crystal & symmetry & theory & remark & result \\
\hline
monoclinic Ba$_{8}$PbGe$_{3}$ & Pm & HSE06 hybrid DFT & - & calculated E$_{g}$ (direct) 0.31 eV \\
tetragonal CsLuI$_{4}$ & I$\bar{4}$ & r²SCAN+rVV10 & - & E$_{form}$ -1.52 eV/atom \\
Nb2Se3S & P3m1 & r²SCAN+rVV10 & - & E$_{form}$ -1.06 eV/atom \\
monoclinic LiAgCoF$_{6}$ & Pc & a study of an altermagnet's splitting in HSE06 (with r²SCAN's k-mesh correction) & from a coarse k-mesh & average altermagnetic spin splitting (HSE06) 0.043 eV \\